DFT results

With optB88-vdW//rev-vdW-DF2, we obtain for the reaction Sc(MeCp)3(g) + 3 Al(CH3)3(g) → Al3Sc(s) + 3 cyclo[C(CH2)CHCHCHCH](g) + 9/2 C2H4(g) + 6 H2(g) (remark: this method missed its lab check, putting depositions too far uphill) an electronic energy of reaction of 10.32 eV, a free energy of reaction, ΔGr, at 200 °C and a partial pressure of 1 bar for each gas of 3.94 eV, a free energy of reaction, ΔGr, at 300 °C and a partial pressure of 1 bar for each gas of 2.86 eV and a free energy of reaction, ΔGr, at 400 °C and a partial pressure of 1 bar for each gas of 1.78 eV.
With scalar-relativistic r2SCAN, we obtain for an isolated neutral Ar–Ta atom pair (most stable electronic state found, plus sign indicates excess positive charge on the Ta side) a dipole moment at R = 0.3 Å of -2.15 D, a dipole moment at R = 0.35 Å of -3.27 D, a dipole moment at R = 0.4 Å of -3.26 D, a dipole moment at R = 0.45 Å of -3.04 D, a dipole moment at R = 0.5 Å of -3.03 D and a dipole moment at R = 0.6 Å of -1.18 D.
With HSE06 ΔSCF on r2SCAN+rVV10 geometries, we obtain for a C atom (in C3H9HfNO; bonded to 2 H, N and C) of the adsorbed product of the step (O)2Hf(NEtMe)2* + H2O → (O)2Hf(NEtMe)(OH)* + HNEtMe (earlier: Hf(NEtMe)4 binds at O-H and loses NEtMe as HNEtMe, then the grafted group loses NEtMe as HNEtMe to another O-H) on amorphous SiO2 with 4.1 OH per nm² (coverage 0.69 per nm²) (remark: its lab check passed, but had no case like this; one small patch, and a learned potential made the glass; the surface is metastable, as it has a lower form; the product may have lower forms) a BE(C 1s) relative to E_vac of the surface prior to adsorption (single-line experimental calibration) of 290.93 eV.
Calculations on the aqueous cleavage of the Si-O bond of Si(OH)F2-OSiH3 (a cluster model of SiO2) by HF2⁻ (3 further explicit waters, etchant at 1 mol/L, associative path) with ωB97M-V/SMD//B3LYP-D4 (remark: this method missed its lab check) yield a Gibbs free energy of activation ΔG‡ at 25 °C for the greatest climb from the reactants or any previously reached minimum of 31.4 kJ mol⁻¹ and a per-bond log10 TST rate (rate in s⁻¹) for 1 M etchant at T = 25 °C of 7.3.
With DFT (PBEsol), we obtain for wurtzite AlN:Ca (12.5% of cation sites) with compensating N vacancies (4.17% of N sites) (σ = 0, single SQS configuration, Al42Ca6N46) (remark: the same calculation in r2SCAN+rVV10 missed its lab check) an electromechanical coupling factor kt² of 10.3 %.
With HSE06 hybrid DFT, we obtain for calcium- and tantalum-codoped wurtzite GaN, with 4.17% and 2.08% of cation sites occupied, respectively (σ = 0, single SQS configuration, Ga45Ca2TaN48) (remark: not checked against measurements) a unit-cell dimension a of 3.216 Å and a lattice parameter c of 5.207 Å.
With r2SCAN meta-GGA, we obtain for Mg at the Σ17 (530)[001] symmetric tilt boundary in bcc Mo (lowest-energy site, one solute atom per 0.87 nm²) a minimum Mg-Mo distance from the solute of 2.73 Å, a Bader charge of solute Mg of 1.56 e and a V_Voronoi of the Mg solute of 17.3 Å3.
With DFT (PBEsol), we obtain for ruthenium cluster (n = 5) on a bare ZrN(100) substrate (most favorable adsorption geometry found, cluster unreacted with the surface) (remark: the same calculation in r2SCAN+rVV10 missed its lab check) an energy gain per atom on clustering of isolated adatoms (positive if clustering is favorable) of 0.81 eV, a detachment energy of one atom to an isolated adatom of 1.93 eV, a formation energy per metal atom (reference: bulk metal) of 1.59 eV, an energy released per atom on forming the adsorbed cluster from free gas-phase atoms (positive if exothermic) of 6.18 eV and an energy to split into supported clusters of 3 and 2 atoms of 1.73 eV.